Simulation summary

amorphous Al$_2$O$_3$ surface bearing 7.2 OH groups per nm², reaction [C2H3O2]* + Mo(cht)(CO)3 → [C2H3O2]Mo(cht)(CO)2* + CO (Mo(cht)(CO)3 = tricarbonyl(cycloheptatriene)molybdenum) at a full inhibitor layer of acetic acid (bound by AcOH + OH* → C2H3O2* + H2O; 5.4 per nm²), less one molecule per cell,, supercell area of 1.11 nm² | rev-vdW-DF2//r2SCAN+rVV10 (remark: not checked against measurements; one patch of a glass that a learned potential made; the reference layer relaxed to a lower form; the slab has a lower form) | E(adsorbed products) − E(separated reactants) 0.55 eV | ΔE$_{rxn}$ (separated reactants → separated products) 0.79 eV